DFT results

crystal & system & method & remark & core-level Ta 4f7/2 binding-energy shift (relative to Ta bonded to 5 N in gaseous Ta(NMe2)5, after adding the adsorbate-free surface's work function) [eV] \\
\hline
bare cubic TaN(100), distorted & Ta atom (bonded to 5 N, and to N of the surface) of intact adsorbed Ta(NMe2)5, coverage 0.65 per nm² & PBEsol ΔSCF on r2SCAN+rVV10 geometries & not checked against measurements; the thin slab distorts; the surface is metastable, as it has a lower form; partly dissociated, with a bond stretched by over 18%; the slab is probably too thin, so it may be 0.4 eV off; less sure for a transition metal in a compound & -1.25 \\